First-principles data

According to rev-vdW-DF2, CH3C(C)O adsorbed on a MnP-type RhSi(011) slab (axes b < a < c), Si-terminated and precovered with 15.2 Si per nm² (1.58 nm² cell) (remark: this method missed its lab check on clean surfaces; the surface itself rearranges) has a ΔE_form with CH4, H2O and H2 gases as the energy reference of 2.78 eV and an adsorption energy penalty vs. the clean surface (positive = weaker binding) of -0.34 eV. According to HISS, interstitial H near the Al2SiO5/GaN(0001) interface (3.9 Å into the GaN from interface 1, the Ga face, (0001), of GaN against Al2SiO5, bonded to 1 N at charge +1, bonded to 3 Ga at charge -1, Fermi level at the VBM of GaN, against H2 molecules) (remark: one site in one model; the H stays a proton, with its electrons on the stack's own atoms; not checked against measurements) has an E^f (q = 0) of 2.84 eV. At the rev-vdW-DF2 level, Cl-precovered Mo(110) (8.9 Cl per nm²) with adsorbed CH3CHOH (1.12 nm² cell) (remark: this method missed its lab check on clean surfaces; the layer rearranges into a higher form than its reference, and a lower one may exist; an adsorbed state may be short-lived) shows a ΔE_form with CH4, H2O and H2 gases as the energy reference of 2.86 eV and an adsorption energy penalty vs. the clean surface (positive = weaker binding) of 1.88 eV. According to HSE06, Cl on O's site in amorphous In-Zn oxide (In:Zn = 1:3) (at an O site originally bonded to Zn at 1.97 Å, Zn at 1.99 Å, Zn at 2.06 Å, In at 2.22 Å, Fermi level at the conduction band minimum, against ½Cl2 and ½O2) (remark: a learned potential made the glass; not checked against measurements; one site in one model) has a defect formation energy E^f[X^q] for q = +1 of 1.11 eV. At the RPBE//rev-vdW-DF2 level, CCHCHCHCC adsorbed on Pt(111) (remark: the same calculation in rev-vdW-DF2 missed its lab check) shows an E_f (vs. CH4(g), H2(g)) of 8.70 eV. At the RPBE//rev-vdW-DF2 level, adsorbed CH2C on Rh(100) (remark: the same calculation in rev-vdW-DF2 missed its lab check) shows an E_f (vs. CH4(g), H2(g)) of 2.18 eV. According to r2SCAN+rVV10//rev-vdW-DF2, Al(CH3)2 adsorbed on the Ni-precovered (22.4 nm⁻²), Al/Ni-terminated (110) surface of NiAl (0.94 nm² cell) (remark: the same calculation in rev-vdW-DF2 missed its lab check on clean surfaces; may include the slab's own magnetism; an adsorbed state may be short-lived) has a formation energy referenced to solid Al and gas-phase CH4 and H2 of -0.71 eV and an adsorption energy penalty vs. the clean surface (positive = weaker binding) of -0.88 eV. At the HISS level, W on Si's site near the interface of SiO2 on Si(001) (model 3) (1.4 Å into the amorphous SiO2 from interface 2, at a site bonded to 4 O, Fermi level at the VBM of Si, against bcc W and Si) (remark: one site in one model; a hybrid's energy for a metal is a doubtful reference; not checked against measurements) shows an E^f (q = +1) of 4.81 eV and an E^f (q = 0) of 5.18 eV. According to r2SCAN, interstitial oxygen in amorphous indium zinc oxide (In:Zn = 2:1) (at a site where it rests at charge 0 as a peroxide ion, with O bonded to In at 2.26 Å, In at 2.31 Å, In at 2.34 Å, and O bonded to In at 2.22 Å, In at 2.33 Å, Zn at 2.47 Å, Fermi level at the conduction band minimum, against ½O2) (remark: a learned potential made the glass; not checked against measurements, and a related check on crystals missed; one site in one model; includes a lasting rearrangement of the glass) has a defect formation energy E^f[X^q] for q = -2 of -0.70 eV. At the HISS level, Zn on Hf's site near the interface of amorphous HfO2 on amorphous In3GaZn2O8 (2.5 Å into the amorphous HfO2 from interface 2, at a site bonded to 7 O, Fermi level at the VBM of amorphous In3GaZn2O8, against hcp Zn and hcp Hf) (remark: one site in one model; a hybrid's energy for a metal is a doubtful reference; not checked against measurements) shows an E^f (q = -1) of 12.58 eV and an E^f (q = -2) of 13.98 eV. At the r2SCAN level, interstitial H near the interface of SiO2 on relaxed Si0.25Ge0.75(001) (1.0 Å into the amorphous SiO2 from interface 2, bonded to 1 Ge + 1 Si at charge +1, bonded to 1 Si at charge -1, Fermi level at the VBM of Si0.25Ge0.75, against H2 molecules) (remark: one site in one model; its depth differs with its charge; not checked against measurements) shows an E^f (q = -1) of 1.61 eV. According to RPBE//rev-vdW-DF2, NH2NH adsorbed on Ir(111) precovered with 2.5 Me-amd per nm² (1.61 nm² cell, Me-amd: N,N'-dimethylacetamidinate) (remark: the same calculation in rev-vdW-DF2 missed its lab check on clean surfaces) has an E_f (vs. NH3(g), H2(g)) of 2.00 eV. According to r2SCAN, an N vacancy near the interface of SiO2 on Si3N4 (model 2) (2.2 Å into the amorphous Si3N4 from interface 2, at a site bonded to 3 Si, Fermi level at the VBM of amorphous Si3N4, against N2 molecules) (remark: one site in one model; not checked against measurements) has an E^f (q = +1) of 1.47 eV, an E^f (q = 0) of 3.81 eV, an E^f (q = -1) of 5.85 eV and an E^f (q = -2) of 9.62 eV. According to HISS, substitutional As on the Al site near the interface of Al2O3 on cation-terminated In0.5Ga0.5As(001) (1.5 Å into the amorphous Al2O3 from interface 1, the upper cation-terminated (001) face of In0.5Ga0.5As against Al2O3, at a site bonded to 4 O, Fermi level at the VBM of In0.5Ga0.5As, against grey As and fcc Al) (remark: one site in one model; not converged with the cell's size; a hybrid's energy for a metal is a doubtful reference; not checked against measurements) has an E^f (q = -1) of 6.09 eV. At the HISS level, a single F-for-O substitution in amorphous-phase InGaZnO4 (at an O site originally bonded to Ga at 1.86 Å, Zn at 1.97 Å, In at 2.21 Å, Fermi level at the conduction band minimum, against ½F2 and ½O2) (remark: a learned potential made the glass; not checked against measurements; one site in one model; includes a lasting rearrangement of the glass) shows a defect formation energy E^f[X^q] for q = +1 of -0.58 eV. According to HISS, an interstitial O2 molecule in amorphous In-Ga oxide (In:Ga = 2:1) (at a site beside a void where it rests at charge 0 as a triplet O2 molecule, with O bonded to In at 2.33 Å, In at 2.52 Å, and O bonded to In at 2.64 Å, In at 2.65 Å, Fermi level at the conduction band minimum, against O2 gas) (remark: a learned potential made the glass; not checked against measurements, and a related check on crystals missed; without dispersion; one site in one model) has a defect formation energy E^f[X^q] for q = -1 of 0.54 eV and a defect formation energy E^f[X^q] for q = -2 of -0.95 eV. At the HSE06 level, interstitial O near the interface of HfO2/SiO2 on Si(001) (0.8 Å into the Si from interface 1, the upper (001) face of Si against SiO2, bonded to 2 Si at charge 0, bonded to 2 Si at charge -2, Fermi level at the VBM of Si, against O2 molecules) (remark: one site in one model; not converged with the cell's size; its depth differs with its charge; not checked against measurements) shows an E^f (q = -1) of 1.72 eV. According to r2SCAN+rVV10, a vacancy on a Mo site near the interface of amorphous SiO2 on monolayer MoS2 (3.1 Å into the monolayer MoS2 from interface 1, at a site bonded to 6 S, Fermi level at the VBM of monolayer MoS2, against bcc Mo) (remark: one site in one model; includes a wider rearrangement of the stack; the carrier is trapped on other atoms nearby; a broken-symmetry spin state; not checked against measurements) has an E^f (q = -1) of 8.18 eV and an E^f (q = -2) of 9.43 eV. According to HSE06, nitrogen substituting for oxygen near the interface of amorphous HfO2 on amorphous SiO2 (0.7 Å into the amorphous HfO2 from interface 1, at a site bonded to 1 Hf + 1 Si, Fermi level at the VBM of amorphous HfO2, against N2 molecules and O2 molecules) (remark: one site in one model; not converged with the cell's size; not checked against measurements) has an E^f (q = +3) of 3.23 eV and an E^f (q = +2) of 2.81 eV. According to r2SCAN, Si on C's site near the interface of nitrided SiO2 on the polar faces of 4H-SiC (5.8 Å into the 4H-SiC from interface 2, the C face, (000-1), of 4H-SiC against nitrided SiO2, at a site bonded to 4 Si, Fermi level at the VBM of 4H-SiC, against Si and graphite) (remark: one site in one model; not checked against measurements) has an E^f (q = +2) of 4.70 eV, an E^f (q = +1) of 4.38 eV and an E^f (q = 0) of 4.49 eV. According to r2SCAN+rVV10//rev-vdW-DF2, CHCHCCHCHCHC adsorbed on Ni/Si-terminated NiSi(010) (axes b < a < c) (remark: the same calculation in rev-vdW-DF2 missed its lab check; the surface itself rearranges) has an E_f (vs. CH4(g), H2(g)) of 7.15 eV. At the r2SCAN+rVV10//rev-vdW-DF2 level, SiH3SiH2SiH2 adsorbed on Ru/Si-terminated CsCl-type RuSi(110) precovered with 2.1 tmm per nm² (0.97 nm² cell, tmm: trimethylenemethane) (remark: the same calculation in rev-vdW-DF2 missed its lab check on clean surfaces; the surface itself rearranges; an adsorbate has partly split) shows an E_f (vs. SiH4(g), H2(g)) of -3.56 eV and an adsorption energy penalty vs. the clean surface (positive = weaker binding) of 0.00 eV. At the RPBE//rev-vdW-DF2 level, atomic H adsorbed on Al-terminated RuAl(100) precovered with 3.7 I per nm² (1.07 nm² cell) (remark: the same calculation in rev-vdW-DF2 missed its lab check on clean surfaces) shows a formation energy referenced to gas-phase H2 of -0.04 eV and an adsorption energy penalty vs. the clean surface (positive = weaker binding) of 0.12 eV. At the HSE06 level, chlorine interstitial close to the amorphous HfO2/amorphous InGaZn4O7 interface (3.2 Å into the amorphous InGaZn4O7 from interface 2, bonded to 3 Hf + 1 In + 1 Zn at charge +3, bonded to 2 Zn at charge -1, Fermi level at the VBM of amorphous InGaZn4O7, against Cl2 molecules) (remark: one site in one model; includes a wider rearrangement of the stack; not converged with the cell's size; its depth differs with its charge; not checked against measurements) shows an E^f (q = +3) of -1.08 eV and an E^f (q = +2) of -0.57 eV.